Simulation summary

gamma′-AlNi3, (311) facet, 6.4 Å thick film | HSEsol (remark: doubtful) | work function 4.36 eV
Ta3V3Rh2 (R32), neutral Ta vacancy, 32-atom cell, from the pure elements | PET-MAD-S 1.6 (machine-learned potential) | formation energy 3.47 eV
Ag4Al3Cu (P2/m), (110) facet, 9.8 Å thick film | GGA-PBEsol | calculated band gap 0.00 eV
Lu4SiCCl4 (P2/m) | SCAN+rVV10 | volume 21.9 Å³/atom
AlPu3 (P4mm) | GGA-PBEsol | density of states within about 0.4 eV of the Fermi level 2.461 states/eV per atom | largest spin moment on one atom 3.553 μB
Ag2S2Sr (P-3m1), Pb dopant on a Sr site, site fraction 1/9 | r²SCAN+SOC | substitution energy 3.96 eV
GaIn8Mg6 (R-3), neutral interstitial In, pure-element reservoirs, 30-atom supercell | rVV10 (remark: doubtful: it includes the strain energy of another functional's geometry) | formation energy 0.77 eV
In2LaYZn2 (P-3m1), (11-20) facet, 7.0 Å thick film | r²SCAN | work function 3.83 eV
C15 CaPd2, Na dopant on a Ca site, dopant: Na, 25% | r²SCAN | lattice constant a 7.641 Å | mean distance from the doped site to its 16 nearest neighbours 3.194 Å | change in volume per atom -1.516 %
GdO4Sb (P2/c) | PBEsol+U | largest spin moment on one atom 6.848 μB
TiNb3C3 (R3m) | r²SCAN | lattice constant a 3.115 Å | lattice constant c 30.68 Å | density 7.004 g/cm³ | mean distance to the nearest neighbour 2.175 Å | shortest distance between two atoms 2.090 Å
NbS4Se4W3 (P-6m2), neutral W-on-Se antisite defect (site 2 of 2), calculated in a cell of 36 atoms | PBEsol+DMFT | largest lasting moment of a d shell in the paramagnet 0.107 μB | largest instantaneous moment of a d shell 1.685 μB
Ba2Al4Si3Ge (C222), Sn substituting for Si (5-fold site), 1 in 9 | HSE | substitution energy -0.17 eV
K3NbO2S2 (Fmm2), (110) facet, 10.3 Å thick film | HISS | calculated band gap 4.12 eV
Fe2HfSi2 (Pbcm), (010) facet, 3.5 Å thick film | SevenNet-l3i5 (machine-learned potential) | surface energy 2.30 J/m2
FeZn (P4/mmm), (101) facet, 10.5 Å thick film | GGA-PBEsol | calculated band gap 0.00 eV
F12FeMn3Sn2 (C2) | GGA-PBEsol | volume 14.7 Å³/atom
F8MgSb2 (C2/m), nanosheet, 1-layer slab | rVV10 | formation energy -2.67 eV/atom
Ge2ZrTiO6 (R3m), Ga substituting for Ge (site 2 of 2), 1 in 6 | HSE | lattice constant a 5.631 Å | lattice constant c 14.45 Å | change in volume per atom 0.153 %
MgS4TeZn4 (R3m), (11-20) facet, 5.9 Å thick film | GGA-PBEsol | electron affinity 3.41 eV
MoS4Sn3Te4 (Cm), neutral Mo-on-Sn antisite defect (3-fold site), pure-element reservoirs, 24-atom supercell | PET-OMAD-S (machine-learned potential) | formation energy -0.66 eV
GdTe3, Br dopant on a Te site (6-fold site) in a sheet, site fraction 1/24 | GGA-PBEsol | lattice constant a 4.295 Å | height between the outermost atoms 9.099 Å | mean distance from the doped site to its 6 nearest neighbours 3.093 Å | change in area per atom 0.132 %
Au2SrYZn2 (P-3m1), (11-20) facet, 9.1 Å thick film | GGA-PBEsol | surface energy 1.10 J/m2
Cl4CsH2Rb (I422), (100) facet, 7.2 Å thick film | DFT-LDA (remark: doubtful: it includes the strain energy of another functional's geometry) | surface energy 0.16 J/m2
Fe2P2O7 (P21/c), (010) surface, 4.9 Å film | r²SCAN | surface energy 0.71 J/m2
Mg3Pd4Sb (R-3m), Bi substituting for Sb, 1 in 4 | r²SCAN | lattice constant a 4.535 Å | lattice constant c 22.29 Å | mean distance from the doped site to its 8 nearest neighbours 2.867 Å | change in volume per atom 1.023 %
Al2In4N4PSb (Cm) | HSE | calculated band gap 0.00 eV
Cd2Hg4SeS5 (P1) | SOGGA11 | formation energy -0.32 eV/atom
CaLaNiCu (Amm2) | DFT-LDA | calculated band gap 0.00 eV
Ga9Ni2Sr (P6/mmm), In dopant on a Ga site (2-fold site), site fraction 1/18 | HSE | density of states within about 0.4 eV of the Fermi level 0.283 states/eV per atom
MgBeZn2O4 (I-42m) | GGA-PBEsol | calculated widest gap near the Fermi level 2.136 eV | calculated gap between filled and empty levels 2.136 eV
CsSe3Te (P2_1/c), (001) facet, 6.5 Å thick film | r²SCAN+D3(BJ) | ionization energy 3.81 eV